Simulation summary

[r2SCAN] CaBi(BO₃)₂ (R3̄): hole mass (in the ab plane) = 5.0 m_e
[r2SCAN] SrTiOsO₆ (C2): hole mass (along b) = 14 m_e, hole mass (at 5° from c) = 23 m_e
[r²SCAN+rVV10] Cs₈Au₃Br₄ (C2/m): hole mass (along b) = 2.3 m_e, hole mass (at 12° from the normal to the ab plane) = 4.5 m_e, hole mass (at 12° from a) = 5.8 m_e
[r²SCAN+rVV10] K₈Br₄Cl₃ (C2/m): hole mass (normal to the ab plane) = 3.0 m_e, hole mass (along b) = 3.0 m_e, hole mass (along a) = 10 m_e
[r2SCAN] Ba₃BiHf₂O₉ (P3̄m1): hole mass (in the ab plane) = 7.0 m_e, hole mass (along c) = 7.4 m_e
[r²SCAN+rVV10] Cu(O₂)F₂ (C2/m): hole mass (along a) = 5.3 m_e, hole mass (along b) = 19 m_e
[r²SCAN+rVV10] O (Fmmm): hole mass (along a) = 2.2 m_e, hole mass (along c) = 3.5 m_e
[r²SCAN+rVV10] Cr(O₂)F₂ (C2/m): hole mass (along c) = 0.36 m_e, hole mass (normal to the bc plane) = 18 m_e
[r2SCAN] Ba₇Bi(BO₃)₆ (R3̄): hole mass (in the ab plane) = 25 m_e, hole mass (along c) = 18 m_e
[r2SCAN] Ca₆ON₂F₃ (C2/m): hole mass (along [101]) = 3.5 m_e, hole mass (along b) = 9.3 m_e, hole mass (along [10−1]) = 28 m_e
[r²SCAN+U+rVV10] NaLiCoCl₄ (C2): hole mass (along b) = 4.0 m_e, hole mass (at 6° from a) = 6.5 m_e, hole mass (at 6° from the normal to the ab plane) = 20 m_e
[r²SCAN+U+rVV10] MoS₂Cl₃ (P2₁/c): hole mass (along b) = 1.3 m_e, hole mass (at 31° from [101]) = 11 m_e, hole mass (at 12° from [10−1]) = 14 m_e
[r²SCAN+U+rVV10] Cs₂Hg₂NiBr₈ (C2/m): hole mass (along b) = 2.1 m_e, hole mass (at 12° from the normal to the bc plane) = 26 m_e
[r²SCAN+U] Co₃Cr₃Te₂O₁₆ (Cm): hole mass (along b) = 1.2 m_e, hole mass (along a) = 2.8 m_e
[r²SCAN+rVV10] Rb₈Br₄Cl₃ (C2/m): hole mass (along b) = 3.4 m_e, hole mass (along a) = 3.4 m_e, hole mass (normal to the ab plane) = 4.5 m_e
[r2SCAN] BaRuO₄F (P1̄): hole mass (at 2° from b) = 13 m_e, hole mass (at 10° from a) = 19 m_e
[r²SCAN+U+rVV10] MnAuBr4 (P-1): hole mass (along [11−1]) = 1.0 m_e, hole mass (at 2° from [111]) = 4.0 m_e, hole mass (at 2° from [1−10]) = 6.8 m_e
[r²SCAN+rVV10] Rb₃FeSe₄ (C2): hole mass (at 3° from c) = 1.6 m_e, hole mass (along b) = 3.6 m_e, hole mass (at 3° from the normal to the bc plane) = 16 m_e
[r²SCAN+U+rVV10] Tl₂Hg₂NiCl₈ (C2/m): hole mass (along b) = 4.1 m_e, hole mass (at 12° from [10−1]) = 4.9 m_e, hole mass (along [101]) = 7.0 m_e
[r²SCAN+U] MnOF₂ (P2₁/c): hole mass (at 13° from a) = 6.2 m_e, hole mass (along b) = 14 m_e, hole mass (at 13° from the normal to the ab plane) = 19 m_e
[r²SCAN+U] CaVO₃ (C2/c): hole mass (along b) = 3.9 m_e, hole mass (at 8° from c) = 4.0 m_e, hole mass (at 8° from the normal to the bc plane) = 5.6 m_e
[r2SCAN] K3BiF7 (Cm): hole mass (at 16° from the normal to the bc plane) = 14 m_e, hole mass (at 16° from c) = 21 m_e, hole mass (along b) = 26 m_e
[r²SCAN+U] Ti₂O₂F₃ (Cc): hole mass (normal to the ab plane) = 6.8 m_e, hole mass (along b) = 9.7 m_e, hole mass (along a) = 15 m_e
[r²SCAN+rVV10] GeNbSe₄ (P2₁): hole mass (at 3° from [10−1]) = 3.9 m_e, hole mass (at 9° from [101]) = 5.2 m_e, hole mass (along b) = 5.5 m_e